We ran PET-MAD-S 1.6 (machine-learned potential) on HfZrN2 (P4/mmm) (+1.6% biaxial strain in the (001) plane, other dimensions held) and found that its lowest optical phonon frequency at Γ (imaginary shown as negative) is 144.0 cm⁻¹. We ran PET-OMat-S (machine-learned potential) on Al4Ga4P5As3 (Cm) and found that its lowest optical phonon frequency at Γ (imaginary shown as negative) is 62.66 cm⁻¹.